First-principles data

With DFT (r2SCAN), we obtain for the tellurium-chlorine pair (Te$_{Si}$–Cl$_{i}$) in Si-I (charge +1, C1 but nearly Cs symmetry, local vibrational mode: the only one, mainly a stretch of Si-Cl) (remark: may depend on the cell's size and k-points) a harmonic wavenumber of 544 cm-1, a harmonic wavenumber (³⁷Cl in place of ³⁵Cl at the defect's Cl) of 540 cm-1 and an ω$_{harm}$ (²⁸Si → ³⁰Si at one Si 2.07 Å from defect Cl) of 537 cm-1.
With r2SCAN+rVV10, we obtain for a gain peak (mostly the antisymmetric C-H stretch of CH3 bonded to O; the lower in wavenumber of 2 such) in the infrared difference spectrum (after less before, reacting groups only, field normal to the surface, 20 cm-1 line width) of the step N-H* + Hf(MeCp)2Me(OMe) → N-Hf(MeCp)2(OMe)* + CH4 on (0001) surface of β-Si$_3$N$_4$ bearing 6.0 NH$_2$ and 6.0 NH per square nanometer (1.5 nm² per periodic cell) (remark: such values missed their lab check in r2SCAN+rVV10; the product may have lower forms) a harmonic wavenumber of 3009 cm-1.
Calculations on a vacancy of Zr next to interstitial H in HfZrO4 (Pc) (polar orthorhombic phase, Hf and Zr in alternate (001) planes, charge -3, C1 symmetry, local vibrational mode: the highest of 2, mainly a stretch of O-H) with RPBE at r2SCAN's lattice yield a harmonic wavenumber of 3663 cm-1.
Calculations on the magnesium-hydrogen pair (Mg$_{C}$–H$_{i}$) in cubic C (Fd$\bar{3}$m, no. 227) (charge +1, Cs but nearly C3v symmetry, local vibrational mode: the only one, mainly a stretch of C-H) with RPBE at r2SCAN's lattice (remark: rough, as the stretch pulls hard on its neighbours) yield a harmonic wavenumber of 4096 cm-1.
With rev-vdW-DF2, we obtain for the band of the Si-O stretch of OH bonded to Si (mixed with the motion of the slab's own bonds; the higher in wavenumber of 2 such; one mode per cell) at the reacting site before the step O-H* + SiMe3Cl → O-SiMe2Cl* + CH4 on SiO$_2$ (amorphous, surface OH: 4.1 nm⁻²) (1.5 nm² per periodic cell) (remark: such values missed their lab check in r2SCAN+rVV10; one small patch, and a learned potential made the glass) a harmonic wavenumber of 933 cm-1.
Calculations on the band of the bend of OH bonded to two Al (mixed with the bend of OH bonded to two Al and Hf; the 2nd highest in wavenumber of 4 such; 2 modes per cell) at the reacting site after the step O-H* + O-HfCl3* → (O)2HfCl2* + HCl (earlier: HfCl4 binds at O-H and loses Cl as HCl) on OH-terminated α-Al$_2$O$_3$(0001) with 15.3 bridging OH nm⁻² (1.4 nm² per periodic cell) with DFT-PBEsol (remark: such values missed their lab check in r2SCAN+rVV10; the product may have lower forms) yield an intensity-weighted band centre (harmonic) of 908 cm-1.
With DFT (r2SCAN), we obtain for the carbon-hydrogen pair (C$_{O}$–H$_{i}$) in c-In$_2$O$_3$ (charge +1, C1 symmetry, local vibrational mode: the 4th highest of 6, mainly a stretch of O-C) (remark: its lab check passed, but had no case like this) a harmonic wavenumber of 816 cm-1, a harmonic LVM frequency (defect carbon as ¹³C instead of ¹²C) of 801 cm-1 and a harmonic vibrational frequency with ¹⁸O substituted for ¹⁶O at an O site 1.49 Å from the defect C atom of 794 cm-1.
With DFT-PBEsol, we obtain for the band of the antisymmetric C-H stretch of CH3 bonded to Si (6 modes per cell) at the reacting site after the step N-H* + SiMe3(NMe2) → N-SiMe3* + HNMe2 on (10$\bar{1}$0) surface of AlN with one NH$_2$ group bonded to each outermost aluminum and one hydrogen atom to each outermost nitrogen (0.9 nm² per periodic cell) (remark: the product may have lower forms) an intensity-weighted band centre (harmonic) of 3028 cm-1.
With rev-vdW-DF2, we obtain for the band of the scissor of NH2 bonded to Ga (the 3rd highest in wavenumber of 4 such; 2 modes per cell) on GaN(0001), with NH2 on three in four of the top Ga atoms and NH3 on the rest (1.0 nm² cell) (remark: the slab has an unscreened polarization field) an intensity-weighted band centre (harmonic) of 1531 cm-1.
With rev-vdW-DF2, we obtain for the band of the Si-H stretch of SiH bonded to two Ge and Si (mixed with the Si-H stretch of SiH bonded to three Ge; 2 modes per cell) at the reacting site before the step Si-H* + Hf(NMe2)4 → Si-Hf(NMe2)3* + HNMe2 on (2×1)-reconstructed Si$_{0.5}$Ge$_{0.5}$(100) surface with each dimer atom capped by a single H (1.2 nm² per periodic cell) (remark: one random arrangement of the alloy) an intensity-weighted band centre (harmonic) of 2080 cm-1.
Calculations on the aluminum-oxygen pair (Al$_{Ga}$–O$_{i}$) in monoclinic InGaZnO$_4$ (P2/m, no. 10) (Ga and Zn ordered in rows, charge +2, C1 symmetry, local vibrational mode: the 2nd highest of 5) with HSE06 at r2SCAN's lattice (remark: its lab check passed, but had no case like this) yield a harmonic wavenumber of 778 cm-1.
Calculations on the phosphorus-hydrogen pair (P$_{Ge}$–H$_{i}$) in diamond-cubic Ge (Fd$\bar{3}$m, no. 227) (at the measured lattice, charge 0, C3v symmetry, local vibrational mode: the highest of 4, mainly a stretch of Ge-H) with hybrid DFT (HSE06) (remark: the structure may be metastable in r2SCAN) yield a harmonic vibrational frequency (64-site supercell, single k-point) of 1762 cm-1.